Simulation summary

The (001) surface of BiCuSe2 [Pnma] was studied in r2SCAN+rVV10, where its ionization energy equals 5.24 eV.
a (10-1)-oriented monoclinic La2GaN3 surface [C2/c] was studied in r2SCAN+rVV10, where its ionization energy equals 3.41 eV.
a (01-12)-oriented trigonal GeSiO4 surface [P3_121] was studied in DFT (r2SCAN), where its ionization energy equals 8.32 eV.
a (0001)-oriented trigonal GaGeS surface [P-3m1] was studied in r2SCAN+rVV10, where its ionization energy equals 4.83 eV.
a (11-23)-oriented rhombohedral BaMgO2 surface [R-3m] was studied in DFT (r2SCAN), where its ionization energy equals 2.87 eV.
Within r2SCAN+U, a (001)-oriented monoclinic Ni2Ge3O8 surface [C2/m] is found to have an ionization energy of 6.83 eV.
Within r2SCAN+rVV10, a (001)-oriented tetragonal CuIn2Ga2Sb2PTe2 surface [I-4m2] is found to have an ionization energy of 5.11 eV.
a (011)-oriented triclinic CuMgP2O7 surface [P-1] was studied in r2SCAN+U+rVV10, where its ionization energy equals 7.41 eV.
The (01-12) surface of BaAg2MnV2O8 [P-3] was studied in r2SCAN+U, where its ionization energy equals 5.77 eV.
Within DFT (r2SCAN), a (130)-oriented orthorhombic Ba2CdP2 surface [Cmc2_1] is found to have an ionization energy of 3.18 eV.
The (100) surface of MgBe2Te3 [Cmc21] was studied in r2SCAN+rVV10, where its ionization energy equals 5.95 eV.
Within DFT (r2SCAN), the (0001) surface of KSbO3 [R-3] is found to have an ionization energy of 4.15 eV.